DFT results

formula & theory & remark & harmonic lattice specific heat CV at 100 K [J g⁻¹ K⁻¹] & harmonic lattice specific heat CV at 150 K [J g⁻¹ K⁻¹] & harmonic lattice specific heat CV at 200 K [J g⁻¹ K⁻¹] & harmonic lattice specific heat CV at 250 K [J g⁻¹ K⁻¹] & harmonic lattice specific heat CV at 300 K [J g⁻¹ K⁻¹] & harmonic lattice specific heat CV at 400 K [J g⁻¹ K⁻¹] \\
\hline
amorphous HfO₂-ZrO₂ (47 mol% ZrO₂, balance HfO₂) & r2SCAN+rVV10 & a learned potential made the glass & 0.135 & 0.207 & 0.263 & 0.305 & 0.335 & 0.373 \\
amorphous Al₂O₃-P₂O₅-B₂O₃ (molar ratio 65:24:11) & r2SCAN+rVV10 & a learned potential made the glass & 0.254 & 0.415 & 0.556 & 0.673 & 0.770 & 0.912 \\